Computed values

PdCo2PtSn2 in P3m1, on the lattice of PdCo2PtGe2 by DFT-r2SCAN => mean nearest-neighbour distance 2.463 Å, average Sn-site bond length (first coordination sphere) 2.460 Å
CsCuCoS2 in No. 119, +4.5% strain along [001], no Poisson relaxation by DFT-PBEsol => mean nearest-neighbour distance 2.562 Å, min. Co–1NN distance 2.310 Å, longest Co bond length in the first coordination shell 2.310 Å
In6AlAs5Sb2 in R3m, on the lattice of In6AlP5Sb2 by DFT-r2SCAN => mean nearest-neighbour distance 2.587 Å, As-site bond length averaged over the 4 nearest neighbours 2.585 Å
In3AlSbP2As in No. 46, +2% (001) biaxial strain, out-of-plane dimension fixed by DFT-HSE06 => mean nearest-neighbour distance 2.578 Å, min. Al–1NN distance 2.476 Å, longest Al bond length in the first coordination shell 2.666 Å
Rb2N2F in No. 12, +1.2% [001]/[010] shear strain by DFT-r2SCAN => mean nearest-neighbour distance 2.152 Å, min. Rb–1NN distance 2.806 Å, longest Rb bond length in the first coordination shell 3.190 Å
PbMg2ZnTe4 in No. 25, at the lattice parameters of HgMg2ZnTe4 by DFT-HSE06 => mean nearest-neighbour distance 2.710 Å, Pb-site bond length averaged over the 4 nearest neighbours 3.054 Å
MnB (manganese monoboride) in No. 63, +3% (001) biaxial strain, out-of-plane dimension fixed by DFT-PBEsol => mean nearest-neighbour distance 1.994 Å, min. B–1NN distance 1.813 Å, longest B bond length in the first coordination shell 1.813 Å
Sc8Cd3Ag in No. 12, +2.25% [010]/[100] shear strain by DFT-r2SCAN => mean nearest-neighbour distance 3.051 Å, min. Sc–1NN distance 3.034 Å, longest Sc bond length in the first coordination shell 3.342 Å
Ag2Cu3In5 in P3m1, on the lattice of Ni2Cu3In5 by DFT-PBEsol => mean nearest-neighbour distance 2.672 Å, Ag-site bond length averaged over the 6 nearest neighbours 2.832 Å
CoCu6Al7 in No. 10, +1.5% (001) biaxial strain, out-of-plane dimension fixed by DFT-r2SCAN => mean nearest-neighbour distance 2.532 Å, min. Cu–1NN distance 2.539 Å, longest Cu bond length in the first coordination shell 3.035 Å
MnGa4 in No. 229, +3% [110]/[001] shear strain by DFT-r2SCAN (remark: not the ground state) => mean nearest-neighbour distance 2.395 Å, min. Ga–1NN distance 2.368 Å, longest Ga bond length in the first coordination shell 2.436 Å
MgB2Se4 in No. 87, at the lattice parameters of MgB2S4 by DFT-r2SCAN => mean nearest-neighbour distance 2.116 Å, Se-site bond length averaged over the 2 nearest neighbours 2.032 Å